First-principles data

At the r2SCAN level, monoclinic YNi11Si (space group No. 12) shows a ΔH_f of -0.24 eV/atom. At the r2SCAN level, hexagonal ZnZr2Ti2N3 (space group No. 194) (nonmagnetic calculation) shows a ΔH_f of -1.44 eV/atom. According to r2SCAN, tetragonal Ba2MnWO8 (space group No. 82) has a ΔH_f of -2.51 eV/atom. At the HSE06 level, orthorhombic LuAsO3 (space group No. 62) shows a ΔH_f of -2.42 eV/atom. At the r2SCAN level, tetragonal ThNi2Ge2 (space group No. 139) shows a ΔH_f of -0.72 eV/atom. According to r2SCAN+rVV10, Na3GeTe3 (space group P21/c) has a ΔH_f of -0.78 eV/atom. According to r2SCAN+rVV10, rhombohedral Li2VF6 (space group No. 148) has a ΔH_f of -3.15 eV/atom. According to r2SCAN+U, orthorhombic SrCaCrF7 (space group No. 62) has a ΔH_f of -3.78 eV/atom. At the r2SCAN level, Ga2Nb5N4 (space group P-6m2) (no spin) shows a ΔH_f of -0.99 eV/atom. According to r2SCAN, monoclinic La2Cu2Se3S (space group No. 4) has a ΔH_f of -1.59 eV/atom. At the r2SCAN level, orthorhombic Ta2O5 (space group No. 62) shows a ΔH_f of -3.04 eV/atom. As measured, Ta2O5 (phase not stated) has a formation enthalpy of -3.035 eV/atom (298 K). At the r2SCAN+U level, Sr3Cu3Mn2O4S3 (space group P2) shows a ΔH_f of -1.78 eV/atom. At the r2SCAN+rVV10 level, Bi3Mn2SbS8 (space group Cm) shows a ΔH_f of -0.61 eV/atom. According to r2SCAN, tetragonal Nb3Ag (space group No. 129) has a ΔH_f of 0.05 eV/atom. According to r2SCAN+rVV10, CsRbNi9In11 (space group R3m) has a ΔH_f of -0.16 eV/atom. According to r2SCAN+rVV10, monoclinic RbKSbOF5 (space group No. 8) has a ΔH_f of -2.68 eV/atom. At the r2SCAN level, tetragonal CeCmO4 (space group No. 129) shows a ΔH_f of -3.37 eV/atom. At the r2SCAN+rVV10 level, orthorhombic Cs3Tb2Te2BrCl4 (space group No. 59) shows a ΔH_f of -2.20 eV/atom. According to HSE06+D3, B3As2P (space group Imm2) has a ΔH_f of -0.27 eV/atom. At the r2SCAN level, monoclinic CuSi2P3 (space group No. 9) shows a ΔH_f of -0.28 eV/atom. According to r2SCAN+U, rhombohedral NaNi2O4 (space group No. 166) has a ΔH_f of -1.13 eV/atom. According to r2SCAN, orthorhombic V2TeO7 (space group No. 19) has a ΔH_f of -2.03 eV/atom. According to r2SCAN+rVV10, rosiaite-type SrSb2O6 has a ΔH_f of -2.14 eV/atom. According to r2SCAN, trigonal Nd8Al3N6 (space group No. 164) has a ΔH_f of -1.25 eV/atom. According to r2SCAN, RbKHfO2(O2) (space group P21/c) has a ΔH_f of -2.34 eV/atom. At the r2SCAN level, hexagonal LiTiW3Si8N16 (space group No. 187) shows a ΔH_f of -1.14 eV/atom. According to r2SCAN, triclinic Hf2Zr2Si7P (space group No. 2) has a ΔH_f of -0.64 eV/atom. At the r2SCAN level, hexagonal Ti3CoNi2Ga3 (space group No. 174) shows a ΔH_f of -0.57 eV/atom. At the r2SCAN+rVV10 level, tetragonal CaZrSb (space group No. 139) shows a ΔH_f of -0.88 eV/atom. According to r2SCANh, monoclinic Lu12BiTa3O28 (space group No. 3) has a ΔH_f of -3.50 eV/atom. According to r2SCAN, monoclinic Si3O4 (space group No. 5) has a ΔH_f of -2.37 eV/atom. At the r2SCAN level, triclinic FeB3 (space group No. 2) (nonmagnetic calculation) shows a ΔH_f of -0.09 eV/atom.